Simulation summary

HSE06 hybrid DFT predicts that potassium zirconium vanadium fluoride (KZrVF₇) (space group Pnna) has an electronic contribution to the dielectric constant of 2.27, an index of refraction (n) of 1.51, an optical anisotropy Δn of 0.021, a sub-bandgap reflectance of 0.041 and an electronic dipole polarizability of 9.99 Å³ per formula unit.
r2SCAN meta-GGA gives L21 NdAu₂In a superconducting transition temperature for μ* = 0.10 without 4f moments of 2.9 K and a superconducting transition temperature for μ* = 0.16 without 4f moments of 2.0 K.
r2SCAN+rVV10 and HSE06 gives C₁₂H₈MnN₄S₂ (space group C2/c) an electronic contribution to the dielectric constant of 3.21, an ε_ion of 1.70, an index of refraction (n) of 1.79, an optical anisotropy Δn of 0.322, a sub-bandgap reflectance of 0.081 and an electronic dipole polarizability of 31.9 Å³ per formula unit.
r2SCAN+rVV10 and r2SCAN predicts that Bi1 H1 O6 Se2 (space group Cmc2₁) has a maximum longitudinal piezoelectric stress coefficient of 0.32 C m⁻².
r2SCAN meta-GGA gives Li2PdH2 (space group I4/mmm) a Li root mean square displacement (1D RMSD) at 0 K of 0.090 Å, a Pd root mean square displacement (1D RMSD) at 0 K of 0.041 Å and a H root mean square displacement (1D RMSD) at 0 K of 0.153 Å.
r2SCAN+rVV10 and r2SCAN predicts that GeSiSe3 (space group C2/m) has a strongest infrared line wavenumber of 328 1/cm, an intensity of the strongest infrared line of 421 km/mol, a total IR intensity of 1375 km/mol and a wavenumber of the highest-lying longitudinal polar phonon of 496 1/cm.
r2SCAN meta-GGA predicts that copper scandium oxide (Cu₃ScO₆) (space group Cmmm) (at 300 K) has a lattice thermal conductivity along the a axis of 11 W/m-K, a κ_lat (b axis) of 11 W/m-K and a phonon thermal conductivity parallel to c of 12 W/m-K.
r2SCAN meta-GGA predicts that indium rhodium sulfide (In₂RhS₄) (space group Imma) has an average on-site IFC (In) of 114 N/m, an average on-site IFC (Rh) of 208 N/m and an average on-site IFC (S) of 129 N/m.